DFT results

Crystal, Case, Theory, Remark, Result
aqueous-phase silicon–nitrogen bond hydrolysis assisted by H3PO4 in silicon nitride modeled as the Si(NH2)2(OH)-N(SiH3)2 cluster, "microsolvated by 3 extra waters, 1 mol/L etchant, associative route", r²SCAN-D4/SMD//B3LYP-D4, this method missed its lab check, "G(INT3, adduct) − G(separated reactants) at 25 °C -51.4 kJ mol⁻¹; Gibbs free energy of the fourth intermediate (adduct) relative to the separated reactants at 25 °C -58.6 kJ mol⁻¹; ΔG(TS5, Si-O breaking) at 25 °C relative to separated reactants -23.2 kJ mol⁻¹; Gibbs free energy of the fifth intermediate (adduct) relative to the separated reactants at 25 °C -56.3 kJ mol⁻¹; Gibbs energy of the sixth transition state relative to the separated reactants (Si-O forms, 25 °C) -18.2 kJ/mol; relative Gibbs energy of adduct IM6 at 25 °C (separated reactants = 0) -29.7 kJ mol⁻¹"
"aqueous Si(OSiH3)2F-OSiH3 + F⁻ reaction (Si–O cleavage, SiO2 cluster model)", "microsolvated by 3 extra waters, 1 mol/L etchant, associative route", ωB97M-V/C-PCM//B3LYP-D4, this method missed its lab check, "G(INT3, adduct) − G(separated reactants) at 25 °C 48.8 kJ mol⁻¹; Gibbs free energy of the fourth transition state (Si-O bond cleavage) relative to the separated reactants at 25 °C 50.9 kJ mol⁻¹; relative free energy of the product complex (PC) at 25 °C, with the sum of the isolated reactants set to zero 16.9 kJ mol⁻¹"
"hydrolytic scission of the Si–N linkage of Si(NH2)2F-NHSiH3, a molecular model of silicon nitride, facilitated by F⁻ in aqueous medium", "microsolvated by 3 extra waters, 1 mol/L etchant, associative route", LC-ωPBE-D3(BJ)/SMD//B3LYP-D4, this method missed its lab check, "G(INT3, adduct) − G(separated reactants) at 25 °C 37.2 kJ mol⁻¹; Gibbs free energy of the fourth transition state (Si-N bond cleavage) relative to the separated reactants at 25 °C 44.9 kJ mol⁻¹; relative free energy of the product complex (PC) at 25 °C, with the sum of the isolated reactants set to zero -37.5 kJ mol⁻¹"
the aqueous cleavage of the Si-O bond of SiF3-OB(OH)3⁻ (a cluster model of borosilicate glass) by acid hydrolysis with H3O⁺, "3 further explicit waters, etchant at 1 mol/L, associative path", PBE0-D3(BJ)/SMD//B3LYP-D4, this method missed its lab check, "G(INT3, adduct) − G(separated reactants) at 25 °C 1.5 kJ mol⁻¹; Gibbs free energy of the fourth transition state (Si-O bond cleavage) relative to the separated reactants at 25 °C 12.9 kJ mol⁻¹; relative free energy of the product complex (PC) at 25 °C, with the sum of the isolated reactants set to zero -0.7 kJ mol⁻¹"